Simulation summary

r²SCAN+U+rVV10 predicts that Ba3Sr4V2O11 (I4/mmm) has a calculated band gap of 0.9 eV.

r²SCAN predicts that IrZnGa (Fdd2) has a total magnetic moment per atom of 0.0 μB/atom.